Formula & Space group & Case & Functional & Remark & Highest zone-center phonon frequency [cm⁻¹] \\
\hline
Mg3Sc4Rh & P4/mmm & - & SevenNet-l3i5 (machine-learned potential) & without LO-TO splitting & 228 \\
Pb3Sn2S2Se3 & R3m & -1% biaxial strain in the (11-20) plane & DFT-PBEsol & without LO-TO splitting & 223 \\
cubic AgPtScZn & F$\bar{4}$3m & - & DFT-PBEsol & without LO-TO splitting & 239 \\
trigonal AlAs$_4$In$_3$ & P3m1 & +1.5% biaxial strain in the (0001) plane & DFT-r2SCAN & without LO-TO splitting & 349 \\
MnFeInGa & Pmmm & -1% biaxial strain in the (010) plane & DFT-HSE06 & without LO-TO splitting & 214 \\
tetragonal AgAlNi$_2$O$_4$ & I$\bar{4}$2m & - & DFT-PBEsol & without LO-TO splitting & 708 \\
orthorhombic Ge$_4$Si$_2$W$_3$ & C222 & - & PET-MAD-S 1.6 (machine-learned potential) & without LO-TO splitting & 386 \\
orthorhombic Ag$_2$GeS$_4$Sr & I222 & - & DFT-HSE06 & without LO-TO splitting & 398 \\
rhombohedral C$_7$Si$_2$Ti$_3$W$_2$ & R3m & - & SevenNet-l3i5 (machine-learned potential) & without LO-TO splitting & 811 \\
rhombohedral AlIn$_4$N$_5$ & R3m & - & DFT-r2SCAN & without LO-TO splitting & 761 \\
rhombohedral Al$_4$As$_4$HgSe & R3m & - & DFT-r2SCAN & without LO-TO splitting & 395 \\
AgAlSiSe4 & I-4 & -2% uniaxial strain along [001] & DFT-PBEsol & without LO-TO splitting & 412 \\
IrNi5 & Cmmm & - & SevenNet-l3i5 (machine-learned potential) & without LO-TO splitting & 278 \\
orthorhombic AuPd$_3$W$_2$ & Pmm2 & +0.8% uniaxial strain along [001] & CHGNet 0.3.0 (machine-learned potential) & without LO-TO splitting & 159 \\
orthorhombic AgCaGa$_2$Si & Imm2 & - & DFT-PBEsol & without LO-TO splitting & 357 \\
rhombohedral GeNiO$_6$Y$_2$ & R$\bar{3}$ & - & DFT-PBEsol & without LO-TO splitting & 688 \\
hexagonal CuLaSi & P6$_3$/mmc & - & PET-OMat-S (machine-learned potential) & without LO-TO splitting & 277 \\
rhombohedral Ba$_3$Lu$_4$O$_9$ & R32 & +5.4% shear strain between [11-20] and [1-100] & DFT-r2SCAN & without LO-TO splitting & 692 \\
orthorhombic Be$_2$SSe$_2$Zn & Cmc2$_1$ & - & PET-MAD-S 1.6 (machine-learned potential) & without LO-TO splitting & 549 \\
ottemannite (Sn2S3) & Pnma & +0.5% uniaxial strain along [010] & DFT-HSE06 & without LO-TO splitting & 325 \\
tetragonal AsAu$_2$CuTe$_4$ & I$\bar{4}$2m & - & MACE-MPA-0 (machine-learned potential) & without LO-TO splitting & 150 \\
cubic SnSr$_2$ & Fm$\bar{3}$m & - & PET-MAD-S 1.6 (machine-learned potential) & without LO-TO splitting & 109 \\
tetragonal K$_2$MgTe$_4$Ti & I$\bar{4}$2m & - & PET-OMAD-S (machine-learned potential) & without LO-TO splitting & 287 \\
hexagonal GaHfPt$_2$ & P6$_3$/mmc & +1.5% biaxial strain in the (11-20) plane, other dimensions held & DFT-r2SCAN & without LO-TO splitting & 213 \\
tetragonal O$_5$SbV & P4/nmm & - & PBEsol+U+D3(BJ)-ATM & doubtful: it relaxed to a cell whose proportions differ from the given one's by over 8%; without LO-TO splitting & 951 \\
orthorhombic CuSnSrZn$_2$ & Imm2 & - & DFT-PBEsol & without LO-TO splitting & 200 \\
Li5NCl2 & Immm & - & DFT-PBEsol & without LO-TO splitting & 759 \\
orthorhombic AlCdNO & Pmc2$_1$ & - & r²SCAN+D3(BJ)-ATM & without LO-TO splitting & 750 \\
orthorhombic IrNiPtV & Pmmm & - & DFT-r2SCAN & without LO-TO splitting & 244 \\
Pd3Zn & Pm-3m & +0.75% biaxial strain in the (001) plane & DFT-r2SCAN & without LO-TO splitting & 221 \\
2H-NbSe$_2$ & P6$_3$/mmc & +1.5% biaxial strain in the (0001) plane & HSE06+D3(BJ) & without LO-TO splitting & 314 \\
hexagonal MgO$_2$Zn & P6$_3$mc & at 6 GPa & DFT-PBEsol & without LO-TO splitting & 662 \\